Simulation summary

Si dangling bond (backed by two N and one O) near the interface of SiO2 on Si3N4, 0.7 Å from interface 2 on the amorphous Si3N4 side / TASK (remark: one site in one model; its depth differs with its charge; the same calculation in HSE06 missed its lab check) / transition level above valence band of amorphous Si3N4 (+1/0) 1.44 eV